According to DFT-r2SCAN, Ti₂AlN MAX phase (-1.5% (112̄0) biaxial strain) has an atomic volume of 12.8 Å3/atom.

At the DFT-r2SCAN level, V₂AgO₆ [P1̄] shows a strong-absorption onset (α = 10 μm⁻¹) of 1.957 eV, an optical reflectance for 589 nm light of 25.79 %, a RI at 589 nm of 2.897, an extinction coefficient at 589 nm of 0.653, a RI at 193 nm of 1.537 and an extinction coefficient at 193 nm of 1.483.